| Compound | Theory | Remark | Result |
|---|---|---|---|
| crystalline Os on top of ZrO₂, with 4.5 O/nm² at the interface | r2SCAN with HSE06 band edges | a learned potential made the glass; doubtful | hole Schottky barrier 2.916 eV |
| Li contact on H-terminated diamond(001) | DFT (r2SCAN) | - | γ_int 0.65 J m⁻² |